Calculated properties

Cd2OS (P3m1), at 1 GPa; DFT-r2SCAN; lowest optical phonon at the zone centre (negative if imaginary): 39.78 cm⁻¹
Al2 Ga2 La1 (I4/mmm); vdW-DF3-opt2; density of states within about 0.2 eV of the Fermi level: 0.410 states/eV per atom
TiSe (titanium monoselenide) (P-6m2); rVV10; density of states within about 0.2 eV of the Fermi level: 0.245 states/eV per atom; mean Fermi velocity: 2.015 10⁵ m/s
Hg2MnZnS2Se2 (P1), -1.5% biaxial strain in the (001) plane; DFT (LDA); largest spin moment on one atom: 4.527 μB
Se1 Te4 Zn5 (I-4); Stillinger-Weber (force field); elastic constant C44: 28.25 GPa; Poisson's ratio (Hill average): 0.324; longitudinal speed of sound in a polycrystal: 4.115 km/s; transverse speed of sound in a polycrystal: 2.098 km/s; elastic Debye temperature: 232.9 K
Ba4 S1 Se3 (P4/mmm); DFT (LDA); hole mass (harmonic mean over directions): 0.438 m_e; shear modulus (Hill average): 25.36 GPa; Young's modulus (Hill average): 64.12 GPa; elastic constant C11: 77.35 GPa; elastic constant C12: 44.24 GPa
La1 Lu1 O8 V2 (I-4m2); DFT-PBEsol; static dielectric constant: 13.1
PbSiCSn (R3m); PET-OMat-S (machine-learned potential); elastic constant C11: 88.96 GPa; elastic constant C12: 31.39 GPa; elastic constant C13: 39.86 GPa; elastic constant C33: 79.88 GPa; elastic constant C44: -3.23 GPa
Mo1 Nb1 P3 V1 (R3); PBEsol+DMFT; largest lasting moment of a d shell in the paramagnet: 0.221 μB; largest instantaneous moment of a d shell: 1.855 μB; mass enhancement of the quasiparticles: 1.175
Ga1 In2 Zr1 (I4/mmm), P = 1 GPa; DFT-HSE06; density of states within about 0.2 eV of the Fermi level: 0.256 states/eV per atom; mean Fermi velocity: 8.462 10⁵ m/s
Be2Sn2P3Sb (C2); PET-MAD-S 1.6 (machine-learned potential); lowest optical phonon at the zone centre (negative if imaginary): 93.57 cm⁻¹
Sb1 Sc3 Te2 (Immm); DFT-PBEsol; lowest optical phonon at the zone centre (negative if imaginary): 44.61 cm⁻¹
Fe2Pd2Al (R-3m); DFT-HSE06; theoretical band gap: 0.00 eV
LuSbI6 (C2); TM; hole mass (harmonic mean over directions): 1.016 m_e
Cd2 Hg2 Se3 Te1 (Pm); B3PW91 (remark: doubtful: the run may have ended in a false, metastable or unconverged electronic or spin state); theoretical band gap: 0.37 eV
Bi3 Hf4 Sb1 Zn4 (I4mm); PET-OMAD-S (machine-learned potential); bulk modulus: 78 GPa